Simulation summary

Formula & Space group & Case & Theory & Remark & Formation energy [eV/atom] \\
\hline
ScInTe3 & Cmc21 & sheet, 1 layer & rVV10 & - & -0.64 \\
Te6AsP7 & Pm & - & r2SCAN+D3(BJ) & doubtful: it includes the strain energy of another functional's geometry & 0.21 \\
ScNi$_{5}$Al$_{4}$ & P4/mmm, no. 123 & - & PBEsol & - & -0.63 \\
PrAlGe & I4$_{1}$md, no. 109 & - & PBEsol & - & -0.62 \\
Bi$_{4}$S$_{3}$OTe$_{2}$ & C222, no. 21 & - & HSE06 & doubtful: it includes the strain energy of another functional's geometry & -0.20 \\
KRbAl$_{2}$As$_{2}$O & P$\bar{1}$, no. 2 & - & PBEsol+D3(BJ) & doubtful: it includes the strain energy of another functional's geometry & -1.19 \\
YPd$_{2}$Sn & P6$_{3}$/mmc, no. 194 & - & r2SCAN+SOC & - & -0.92 \\
BaMg2Bi2 & I4/mmm & - & HSE06 & - & -0.75 \\
RhCu$_{2}$Al$_{3}$ & P4/mmm, no. 123 & - & r2SCAN+SOC & doubtful: it includes the strain energy of another functional's geometry & -0.53 \\
PdPtSn$_{2}$S$_{8}$ & P$\bar{1}$, no. 2 & - & r2SCAN+D3(BJ) & - & -0.51 \\
Ag$_{2}$In & Cmcm, no. 63 & - & PET-OMat-S (machine-learned potential) & - & -0.05 \\
CaYRh$_{4}$Sn$_{2}$ & P$\bar{6}$m2, no. 187 & - & HSE06 & doubtful: it includes the strain energy of another functional's geometry & -0.79 \\
Tl$_{2}$Po & P3, no. 143 & - & r2SCAN+rVV10 & - & -0.23 \\
Rb2TiBrCl5 & I4mm & - & HSE06 & - & -1.90 \\
MgNi$_{5}$ & Cmmm, no. 65 & - & r2SCAN & - & -0.01 \\
Ta$_{2}$Mo$_{5}$ & I4/mmm, no. 139 & - & PBEsol & - & -0.15 \\